Q: What does r2SCAN+rVV10 give for the reaction O-Hf(OEt)3* + H2O → O-Hf(OH)(OEt)2* + EtOH (co-reactant's ligand exchange; following O-H* + Hf(OEt)4 → O-Hf(OEt)3* + EtOH; the grafted Hf is bonded to one O and one OH of the surface) on α-cristobalite SiO2(101) with 4.9 single silanols per nm² (1.63 nm² cell)?
A: The d(Hf–O) at the TS (bond formed) is 2.17 Å, the distance between H and O at the transition state, the shorter of two bonds the reaction forms is 1.16 Å, the distance between H and O at the transition state, the longer of two bonds the reaction forms is 1.44 Å, the R(O-H) in the transition-state geometry, shorter of the two bonds broken is 1.04 Å, the transition-state interatomic distance of the O–H bond broken in the reaction, larger of two values is 1.25 Å and the TS bond length of the Hf–O bond that is cleaved is 2.18 Å.

Q: What does HSE06 on r2SCAN+rVV10 geometries give for Ba-doped polar orthorhombic Hf$_{0.5}$Zr$_{0.5}$O$_2$ (Pca2₁) with Ba on 6.25% of cation sites and charge-compensating vacancies on 3.12% of O sites ((001) film, -2% biaxial strain, one Hf$_{15}$Zr$_{15}$Ba$_2$O$_{62}$ SQS) (remark: not checked against measurements)?
A: The theoretical band gap (counting any defect levels) is 5.39 eV.

Task: estimate the PBE0-D3(BJ)//ωB97X-D3(BJ) result for the gas-phase dissociation Nb(NtBu)F → NbF + NtBu (remark: not checked against measurements).
Answer: bond dissociation energy D_0 5.20 eV

Q: What does r2SCAN on HSE06 geometries give for a vacancy of Si in diamond cubic Si (Fd-3m) (charge +1, spin 1/2, about D2d symmetry, nucleus: Si with 4 Si at 2.35 to 2.41 Å, 2.39 Å from the atom with the most spin, mean of 4 alike) (remark: the ground state is unsure; may not be the lowest state of this charge; not fully relaxed; not the lowest state that a search found)?
A: The spin density integrated over the atom's Voronoi cell is -0.002 electrons.

Task: estimate the PBEsol result for antipolar orthorhombic (Pbca) ZrO2 with Lu on 12.5% of the cation sites and Nb on 12.5% of the cation sites (stress-free, one quasi-random Zr24Lu4Nb4O64 cell) (remark: not checked against measurements).
Answer: theoretical band gap (counting any defect levels) 2.94 eV

Q: What does HSE06 on r2SCAN geometries give for an In atom (neighbours O at 2.02, 2.06, 2.07 and 2.19 Å; nearest metal In at 3.14 Å; 4.83 Å from the defect) at an O vacancy (charge +1; the missing O was bonded to 1 In, 1 Ga and 1 Zn; nearest metals In at 1.5 Å, Zn at 2.1 Å, Zn at 2.8 Å, Ga at 3.2 Å and Ga at 3.4 Å) in non-crystalline In–Ga–Zn oxide with [In]:[Ga]:[Zn] = 4:2:3 (remark: not checked against measurements; a learned potential made the glass; this method's Ga and In couplings were 30 to 70% too small in two measured radicals; the isotropic part lacks core polarization; this form is never the stable one in HSE06)?
A: The isotropic ¹¹⁵In HFCC is 113 MHz, the A$_{min}$(¹¹⁵In) (hyperfine principal value of smallest magnitude) is 108 MHz, the ¹¹⁵In hyperfine interaction along the principal axis of second-strongest coupling is 109 MHz and the ¹¹⁵In HFCC (largest-magnitude principal component) is 121 MHz.

Task: estimate the PBEsol result for a random distribution of Rh on the Si sublattice of orthorhombic RhSi (rhodium silicide) (Pnma, orthorhombic) (3.0 defects per 100 lattice sites, i.e. 6% of the Si sublattice) (remark: a cell changed shape, which a film might not allow).
Answer: atomic RMSD from ideal lattice sites 0.15 Å and largest principal strain against the perfect crystal at equal volume (in any cell, uncertain by up to 2 points) 3.0 %

Q: What does rev-vdW-DF2//r2SCAN+rVV10 give for the reaction tBuCOOH → C5H9O2* + H* (by C-H scission; tBuCOOH = pivalic acid) on bare Ru(0001) (1.01 nm² cell) (remark: not checked against measurements)?
A: The ΔE$_r$ for forming the adsorbed products from the non-interacting reactants is -0.71 eV.

Task: estimate the HSE06 result for a N-on-O substitution in monoclinic ordered Hf$_{0.5}$Zr$_{0.5}$O$_2$ (P2$_1$, monoclinic) (ordered alloy, lattice site 2a, coordination shell Zr ×2, Hf ×1, O ×1 at avg. 2.21 Å) (remark: a charge may not be stable; the host's gap may be too narrow; not checked against measurements).
Answer: (+2/+3) level relative to the valence band maximum 1.71 eV, (+2/+3) level's depth below the conduction band minimum 4.03 eV, (+1/+2) level relative to the valence band maximum 1.75 eV, (+1/+2) level's depth below the conduction band minimum 3.99 eV, (0/+1) level relative to the valence band maximum 1.92 eV and (0/+1) level's depth below the conduction band minimum 3.83 eV

Q: What does scalar-relativistic r2SCAN give for the isolated neutral Li–Ir diatomic system (lowest electronic state identified)?
A: The highest occupied orbital eigenvalue ε$_H$ at 0.4 Å is -6.81 eV, the highest occupied orbital eigenvalue ε$_H$ at 0.45 Å is -6.36 eV, the highest occupied orbital eigenvalue ε$_H$ at 0.5 Å is -6.03 eV, the highest occupied orbital eigenvalue ε$_H$ at 0.6 Å is -5.60 eV, the highest occupied orbital eigenvalue ε$_H$ at 0.7 Å is -5.35 eV and the highest occupied orbital eigenvalue ε$_H$ at 0.8 Å is -5.17 eV.

Q: What does HSE06 on r2SCAN geometries give for an In atom (bonded to 5 O at 2.01 to 2.42 Å) in low-density amorphous structure of InGaZnO$_4$ at 4.75 grams per cubic centimetre (melt-quench model no. 5, without defects) (remark: such values missed their lab check, which had only other elements; a learned potential made the glass)?
A: The ¹¹⁵In quadrupole coupling C_Q (eQV_zz/h) is 302 MHz.

Task: estimate the optB88-vdW//r2SCAN+rVV10 result for the reaction Ru(PhEt)(Et-chd) → Ru(PhEt)* + Et-chd (Ru(PhEt)(Et-chd) = (1-ethyl-1,4-cyclohexadiene)(ethylbenzene)ruthenium) on amorphous Al2O3 with 7.2 OH per nm² (1.11 nm² cell) (remark: not checked against measurements; one patch of a glass that a learned potential made; the slab has a lower form).
Answer: ΔE, separated reactants → separated products 1.56 eV

Task: estimate the r2SCAN+rVV10 result for wurtzite GaN with Zn on 25% of the cation sites and Si on 25% of the cation sites (stress-free, one quasi-random Ga24Zn12Si12N48 cell) (remark: not checked against measurements).
Answer: √(C$_{33}$^D/ρ) 8.58 km/s

Task: estimate the vdW-DF2 result for GaMe3 adsorbed on TiN(111), with a full layer of O in the places of the next N (molecular adsorbate, areal density 1.08 nm⁻²) (remark: not checked against measurements; an idealized termination; at best metastable, as a reacted form is lower in r2SCAN+rVV10).
Answer: adsorption energy E$_{ads}$ (negative = exothermic) -0.53 eV

Q: What does DLPNO-CCSD(T)/CBS//B3LYP-D4 plus ωB97M-V/SMD solvation give for the aqueous cleavage of the Si-O bond of Si(OH)3-OH by F⁻ (3 further explicit waters, etchant at 1 mol/L, associative path) (remark: this method missed its lab check)?
A: The ΔG‡ at 25 °C (maximum rise in G from the reactants or any prior minimum) is 78.6 kJ mol⁻¹ and the base-10 logarithm of the per-bond Eyring rate in s⁻¹ at 25 °C and an etchant concentration of 1 mol L⁻¹ is -1.0.

Q: What does HSE06 give for a complex of a B-on-Si substitution and a B-on-Si substitution in 4H-silicon carbide (most stable geometry for each charge state) (remark: not checked against measurements)?
A: The (-1/0) level relative to the valence band maximum is 0.99 eV, the pressure dependence of the (0/-1) level above E$_V$, d(E$_T$ − E$_V$)/dP is -3 meV/GPa and the pressure derivative of the (0/-1) level depth below the conduction-band minimum is 5 meV/GPa.